Computed values

compound  space group  functional  result
HfNi4Ru  No. 216  r²SCAN  magnetisation 0.41 T; spin polarisation at Fermi level -66 %
BaIn7Mg5  No. 44  r²SCAN  formation energy -0.24 eV per atom